{"formula": "cubic CaS (100) on top of cubic UO3 (100)", "xc": "r2SCAN+rVV10 with HSE06 band edges", "Ev(CaS) - Ev(UO3) [eV]": 0.51, "Ec(CaS) - Ec(UO3) [eV]": 1.57}
{"formula": "GaN (000-1)/Hf5Sn3 interface", "xc": "r2SCAN meta-GGA", "interface energy per unit area [J/m2]": -0.42}
{"formula": "Fm-3m CeO2(111) on Cmcm BaZnOS(001)", "xc": "r2SCAN+rVV10 with HSE06 band edges", "Ev(CeO2) - Ev(BaZnOS) [eV]": -2.39, "Ec(CeO2) - Ec(BaZnOS) [eV]": -2.29}
{"formula": "cubic Mo3Si (110)/orthorhombic SrSn (010) interface", "xc": "r2SCAN+rVV10", "work of interfacial separation [J/m2]": 1.97, "minimum distance across the interface d_min [Å]": 2.82, "contact potential Vc [eV]": 1.67}
{"formula": "orthorhombic MgGeN2 (100) on top of cubic NaH (100)", "xc": "r2SCAN+rVV10 with HSE06 band edges", "Ev(MgGeN2) - Ev(NaH) [eV]": 0.76, "Ec(MgGeN2) - Ec(NaH) [eV]": 0.03}
{"formula": "Cr3Ga on ZnO(10-10)", "xc": "r2SCAN with HSE06 band edges", "remark": "this method failed its lab check", "n-type barrier height [eV]": 0.01, "p-type barrier height [eV]": 2.49}
{"formula": "monoclinic ZrTe3 (001)/orthorhombic NbB (010) interface", "xc": "r2SCAN+rVV10", "work of interfacial separation [J/m2]": 2.65, "minimum distance across the interface d_min [Å]": 2.72, "contact potential Vc [eV]": 0.93}
{"formula": "Ge (111)/TaIr3 interface", "xc": "r2SCAN meta-GGA", "interface energy per unit area [J/m2]": 1.51}
{"formula": "cubic Mg3NF3 (100)/cubic Cu2O (110) interface", "xc": "r2SCAN+rVV10", "work of interfacial separation [J/m2]": 1.57, "minimum distance across the interface d_min [Å]": 1.87, "interface dipole Δ [eV]": -1.79}
{"formula": "c-BN (110)/BePd interface", "xc": "r2SCAN meta-GGA", "interface energy per unit area [J/m2]": 3.77}
{"formula": "6H-SiC (0001)/InBi interface", "xc": "r2SCAN with HSE06 band edges", "remark": "this method failed its lab check", "n-type barrier height [eV]": 0.82, "p-type barrier height [eV]": 2.09}
{"formula": "Ru (11-20) contact to 1L-WSi2N4", "xc": "r2SCAN+rVV10 with HSE06 band edges", "remark": "this method failed a lab check: a barrier's change between two contacts, against spectra", "n-type barrier height [eV]": 0.615, "p-type barrier height [eV]": 2.079}